DFT results

crystal  symmetry  method  density [g cm⁻³]  energy relative to competing phases [meV per atom]  cohesive energy per atom [eV per atom]  N(E_F) [per eV per atom]
HfZn3  I4/mmm, no. 139  r2SCAN  9.73  26  2.91  0.53